Computed values

one substitutional In at a first-layer N site on TiN(100) (In relaxes off the site) was studied in RPBE on rescaled rev-vdW-DF2 geometries (remark: the same calculation in rev-vdW-DF2 missed its lab check on pure metals; run without spin, though it may be magnetic), where its substitution energy (In taken from gaseous InH3 minus 3/2 H2, N returned to gaseous NH3 minus 3/2 H2) equals 0.19 eV.

The reaction O-H* + Ti(NEtMe)4 → O-Ti(NEtMe)3* + HNEtMe (first ligand exchange) on α-cristobalite SiO2(101) with 4.9 single silanols per nm² (1.63 nm² cell) was studied in r2SCAN+rVV10 (remark: the saddle covers only a later part of the step; so low a frequency is only rough), where its lower bound on the transition state's imaginary frequency equals 55 cm-1.